| compound | system | theory | remark | result |
|---|---|---|---|---|
| 2×1 reconstruction of the clean Ge(001) surface | reaction BH3(g) → BH2* + H* (dissociative adsorption; BH2 goes to the Ge atom and H to the Si atom) at the two atoms of one dimer (bare Ge and bare Si), A = 2.56 nm² per surface cell | rev-vdW-DF2//r²SCAN+rVV10 | not checked against measurements; other bonds change too | E_rxn (product vs. separated reactants) -1.67 eV |
| non-crystalline SiO2 with 4.1 surface OH groups per square nanometer | reaction O-H* + Ru(tmm)(CO)3 → O-Ru(CO)3(tmm·H)* (Ru(tmm)(CO)3 = tricarbonyl(trimethylenemethane)ruthenium) at a full inhibitor layer of 1,2,4-triazole (bound by triazole + OH* → C2H2N3* + H2O; 3.4 per nm²), less one molecule per cell,, A = 1.45 nm² per cell | ωB97M-V//r²SCAN+rVV10 | not checked against measurements; one patch of a glass that a learned potential made; the slab has a lower form | ETS − E(separated reactants) 0.84 eV; ETS − EIS, with the adsorbed state as initial state (IS) 1.54 eV; transition-state destabilization by the inhibitor (positive if raised), inhibited minus uninhibited surface at their respective best sites 0.71 eV; energy change of reaction from isolated reactants to adsorbed products -0.50 eV |
| aqueous species Ni(C6H8N3O2)(H2O)3⁺ | octahedral, triplet, ligand bound by 1 amine N, 1 carboxyl O and 1 ring N, protonated at ring N; ligand, in any protonation state: L-histidinate | B3LYP-D4/C-PCM with no outer waters | - | distance from the most positive H to its bonded O atom 0.971 Å; ZPE 592.8 kJ mol⁻¹; CN_Ni 6 |
| zinc blende GaAs | W_Ga, +1 charge state with 2 unpaired e⁻, excluding scattering by free carriers | PBEsol (partly with r²SCAN force constants) + T-matrix and Boltzmann transport | the same calculation in r2SCAN missed its lab check on dopants that give free carriers; the defect's scattering is probably a little low; leaves out scattering by the defect's spin or reorientation | κph (T = 300 K, n_def = 1 × 10¹⁷ cm⁻³) 35.9 W/m·K; κL at 300 K with 1 × 10¹⁸ defects/cm³ 35.5 W/m·K; phonon contribution to the thermal conductivity at 300 K with 1 × 10¹⁹ defects per cm³ 32.3 W/m·K; lattice thermal conductivity κL (300 K, 1e20 defects/cm³) 21.1 W/m·K; lattice thermal conductivity κL (300 K, 1e21 defects/cm³) 8.80 W/m·K |
| MoOI3 adsorbed on Mo(110) precovered with 8.0 O per nm² | 1.12 nm² cell | r²SCAN+rVV10//rev-vdW-DF2 | the same calculation in rev-vdW-DF2 missed its lab check on clean surfaces; the layer rearranges into a higher form than its reference, and a lower one may exist; an adsorbed state may be short-lived | E_ads − E_ads(clean surface), positive if weaker 2.44 eV |
| single gold adatom on the clean tantalum-terminated (0001) surface of θ-TaN | - | transition-state theory on rev-vdW-DF2 | the same calculation in r2SCAN+rVV10 missed its lab check on barriers | surface-diffusion hop rate per path, lowest-barrier direction, 25 °C 1.9e+07 s⁻¹; surface-diffusion hop rate per path, lowest-barrier direction, 100 °C 1.8e+08 s⁻¹; surface-diffusion hop rate per path, lowest-barrier direction, 250 °C 2.4e+09 s⁻¹; surface-diffusion hop rate per path, lowest-barrier direction, 400 °C 9.9e+09 s⁻¹ |
| Ti(CH3NCH2)(N(CH3)2) adsorbate on the N/Ti-terminated (100) surface of TiN | - | rev-vdW-DF2 | this method missed its lab check | E_form using solid Ti and CH4, NH3 and H2 gases as references 2.15 eV |
| non-crystalline InGaZnO4 carrying 6.9 OH per nm² of surface | surface Ga atom (bonded to 4 O, and to N of the adsorbate; 2.6 Å below the adsorbate-free surface's top heavy atom) beside intact adsorbed N2H4, areal coverage of 0.86 per square nanometer | r²SCAN on r²SCAN+rVV10 geometries | one small patch, and a learned potential made the glass; the surface is metastable, as it has a lower form | Bader effective charge of gallium in the ground state 1.92 e; net Bader charge of the core-ionized gallium atom, core-hole charge included 2.30 e |